First-principles data

When an As-on-B substitution (AsB) in zincblende BN (in the q = +2 charge state) is calculated with PBEsol (partly with r2SCAN force constants) + T-matrix (remark: not checked against measurements; the defect's scattering is probably a little low; a weak resonance can come from the cell's size; from a small supercell, whose images affect the defect strongly), the resonant frequency of phonon–defect scattering is 7.7 THz.
When Zn on B's site in zinc-blende BAs (charge -1) is calculated with HSE06 (partly with r2SCAN force constants) + T-matrix (remark: not checked against measurements), the resonant frequency of phonon–defect scattering is 3.5 THz.
When Ge on Al's site in wurtzite AlN (P63mc) (charge -1) is calculated with HSE06 (partly with r2SCAN force constants) + T-matrix (remark: not checked against measurements; the defect's scattering is probably a little low; a weak resonance can come from the cell's size), the resonant frequency of phonon–defect scattering is 2.7 THz.
When a Na-on-Ga substitution (NaGa) in GaAs (in the q = -2 charge state) is calculated with r2SCAN + T-matrix (remark: not checked against measurements; the defect's scattering is probably a little low; a weak resonance can come from the cell's size), the resonant frequency of phonon–defect scattering is 1.5 THz.
We ran HSE06 (partly with r2SCAN force constants) + T-matrix on a La-on-Si substitution (LaSi) in 3C-SiC (charge state q = 0, spin S = 1/2) (remark: not checked against measurements; leaves out scattering by the defect's spin or reorientation; from a small supercell, whose images affect the defect strongly) and found that its resonant frequency of phonon–defect scattering is 2.4 THz.
We ran r2SCAN + T-matrix on K on Ga's site in wurtzite GaN (P63mc) (charge -2) (remark: not checked against measurements; the defect's scattering is probably a little low; a weak resonance can come from the cell's size) and found that its resonant frequency of phonon–defect scattering is 2.7 THz.
When a Nb-on-In substitution (NbIn) in InP (in the q = +2 charge state) is calculated with r2SCAN + T-matrix (remark: not checked against measurements; the defect's scattering is probably a little low; a weak resonance can come from the cell's size), the resonant frequency of phonon–defect scattering is 2.9 THz.
We ran PBEsol (partly with r2SCAN force constants) + T-matrix on Nb on Si's site in diamond cubic Si (Fd-3m) (charge -1, 2 unpaired electrons) (remark: not checked against measurements; leaves out scattering by the defect's spin or reorientation; from a small supercell, whose images affect the defect strongly) and found that its resonant frequency of phonon–defect scattering is 1.9 THz.
When a Zr-on-Mg substitution (ZrMg) in MgO (in the q = +2 charge state) is calculated with PBEsol (partly with r2SCAN force constants) + T-matrix (remark: not checked against measurements; the defect's scattering is probably a little low; a weak resonance can come from the cell's size), the resonant frequency of phonon–defect scattering is 4.9 THz.
When interstitial H in zinc-blende GaP (F-43m) (charge +1) is calculated with HSE06 (partly with r2SCAN force constants) + T-matrix (remark: not checked against measurements; the defect's scattering is probably a little low; a weak resonance can come from the cell's size; rough, as an atom is too loosely held to be harmonic), the resonant frequency of phonon–defect scattering is 1.9 THz.
When a Sb-on-Al substitution (SbAl) in AlAs (charge-neutral) is calculated with HSE06 (partly with r2SCAN force constants) + T-matrix (remark: not checked against measurements; from a small supercell, whose images affect the defect strongly; the force constants are rough), the resonant frequency of phonon–defect scattering is 1.3 THz.
We ran HSE06 (partly with r2SCAN force constants) + T-matrix on interstitial H in wurtzite InN (P63mc) (charge +1) (remark: not checked against measurements; the defect's scattering is probably a little low; a weak resonance can come from the cell's size; from a small supercell, whose images affect the defect strongly; rough, as an atom is too loosely held to be harmonic) and found that its resonant frequency of phonon–defect scattering is 2.3 THz.
When a substitutional Cl impurity (ClC) in C (#227) (defect charge +2, spin magnetic moment 1 μ_B) is calculated with PBEsol (partly with r2SCAN force constants) + T-matrix (remark: not checked against measurements; leaves out scattering by the defect's spin or reorientation; from a small supercell, whose images affect the defect strongly; the force constants are rough), the resonant frequency of phonon–defect scattering is 4.9 THz.
We ran HSE06 (partly with r2SCAN force constants) + T-matrix on a Be-on-In substitution (BeIn) in InAs (in the q = -1 charge state) (remark: not checked against measurements; the defect's scattering is probably a little low; a weak resonance can come from the cell's size) and found that its resonant frequency of phonon–defect scattering is 2.7 THz.
When a Cu interstitial (Cuᵢ) in ZnO (in the q = +1 charge state) is calculated with HSE06 (partly with r2SCAN force constants) + T-matrix (remark: not checked against measurements; the defect's scattering is probably a little low; a weak resonance can come from the cell's size), the resonant frequency of phonon–defect scattering is 2.0 THz.
We ran PBEsol (partly with r2SCAN force constants) + T-matrix on a vacancy on O's site in bixbyite In2O3 (Ia-3) (neutral) (remark: not checked against measurements; a lower structure may have been missed; this charge state may not be the stable one) and found that its resonant frequency of phonon–defect scattering is 1.4 THz.